First-principles data

| Formula | Symmetry | Case | Method | Remark | Work function [eV] |
|---|---|---|---|---|---|
| Hf2TiSe2Te4 | C2/m | sheet, 2 layers | r²SCAN+D3(BJ) | - | 5.0 |
| La2Ni2Ga | Cmmm, #65 | (100) surface plane, film thickness 7.9 Å | hybrid DFT (HSE06) | - | 2.8 |
| NbSn2S6 | R-3 | sheet, 2 layers | rMGGAC | doubtful: the cells may differ in a second way, such as a distortion that only some of them made, so their differences needn't come from the stated change | 6.0 |
| AgCu2 | P-3m1, #164 | (11-20) surface plane, film thickness 6.7 Å | SG4 | - | 4.2 |
| FeCo3Ni8 | P-31m, #162 | (10-10) surface plane, film thickness 11.0 Å | GAM | - | 4.3 |
| yttrium nickel borocarbide | I4/mmm, #139 | (100) surface plane, film thickness 5.3 Å | DFT-LDA | - | 4.3 |
| Sc3AsTe | P21/m | (010) surface, 7.9 Å film | TM | - | 3.6 |
| Ni2AgCuIn2 | P3m1 | (11-20) surface, 4.3 Å film | DFT-LDA | - | 4.4 |
| Ru2BiO6 | P-31m | (11-20) surface, 10.4 Å film | DFT (PBEsol) | - | 5.3 |
| ZrTi2In5 | I4/mmm, #139 | (100) surface plane, film thickness 10.6 Å | HSEsol | - | 4.2 |
| RuCuO4 | - | (010) film, about 9 Å thick ({100} on the underlying tetragonal axes) | DFT-LDA | - | 6.6 |
| NbW4Mo | Amm2, #38 | (010) surface plane, film thickness 9.5 Å | HSEsol | doubtful: the cells may differ in a second way, such as a distortion that only some of them made, so their differences needn't come from the stated change | 4.3 |
| elemental selenium | - | thin (001)-oriented layer, ~11 Å thick | rev-vdW-DF2 | - | 5.0 |
| Sr6RhSb2 | P-62m, #189 | (10-10) surface plane, film thickness 22.5 Å | HSE03 | - | 2.4 |
| ScNi2Al | Fm-3m | (110) surface, 6.3 Å film | hybrid DFT (HSE06) | - | 4.1 |
| ZrTiPdIn | P4mm | (110) surface, 8.5 Å film | DFT (r2SCAN) | - | 4.0 |
| Pt2Sn3 | R-3c, #167 | (10-11) surface plane, film thickness 11.1 Å | hybrid DFT (HSE06) | - | 4.4 |
| Ba8ZnGa2 | C2/m, #12 | (110) surface plane, film thickness 16.4 Å | DFT (PBEsol) | - | 2.3 |
| TaMoSi2C4 | P3m1, #156 | (11-20) surface plane, film thickness 7.8 Å | TM | - | 4.4 |
| chromium diphosphide | - | thin (100)-oriented layer, t ≈ 7 Å, outermost Cr atoms replaced with W | MS0 | - | 4.6 |
| HfSb2 | Pnnm | (010) surface, 18.7 Å film | DFT (PBEsol) | - | 4.9 |
| Pd2AuCuSn4 | P-3m1, #164 | (10-10) surface plane, film thickness 10.7 Å | DFT (r2SCAN) | - | 4.4 |
| Ni2Al5 | - | (001) film, about 10 Å thick, with In for the outermost Al | hybrid DFT (HSE06) | - | 4.5 |
| Pt4Au5 | I4/mmm, #139 | (110) surface plane, film thickness 12.1 Å | hybrid DFT (HSE06) | - | 5.6 |
| Y2Pd4Sn | R-3m, #166 | (10-11) surface plane, film thickness 3.9 Å | DFT (PBEsol) | - | 4.1 |
| Sc6NiZn5 | Cmmm, #65 | (010) surface plane, film thickness 13.9 Å | DFT-LDA | - | 3.3 |
| BaSrGe3 | Cmcm, #63 | (100) surface plane, film thickness 9.7 Å | hybrid DFT (HSE06) | - | 3.1 |
| Pt2Cu | I4/mmm | (001) surface, 22.3 Å film | SCAN+rVV10 | - | 5.9 |
| ReGa3 | P42/mnm | (100) surface, 16.2 Å film | BEEF-vdW | - | 4.5 |
| Ta4MoC4 | I4/m, #87 | (100) surface plane, film thickness 6.9 Å | DFT (r2SCAN) | - | 3.7 |
| FeB-type titanium monosilicide | Pnma, #62 | (110) surface plane, film thickness 7.9 Å | DFT (r2SCAN) | - | 4.0 |
| FeCoPt4Ni4 | P4mm | (110) surface, 7.5 Å film | HISS | doubtful: the cells may be in different spin or electronic states, so their differences needn't come from the stated change | 4.6 |